Computed values

| compound | case | theory | remark | distance from Ta to C (the 4th to 5th nearest C) [Å] | stretching force constant between Ta and C (the 4th to 5th nearest C) [eV/Å²] | distance from Ta to Si (the 2nd to 3rd nearest Si) [Å] | stretching force constant between Ta and Si (the 2nd to 3rd nearest Si) [eV/Å²] | distance from Ta to Si (the 4th to 5th nearest Si) [Å] | stretching force constant between Ta and Si (the 4th to 5th nearest Si) [eV/Å²] |
|---|---|---|---|---|---|---|---|---|---|
| 4H-silicon carbide | interstitial Ta, 4H polytype, charge +3 | DFT-HSE06 | from a small supercell, whose images affect the defect strongly | 2.31 | 4.5 | 2.41 | 13.3 | 2.48 | 11.2 |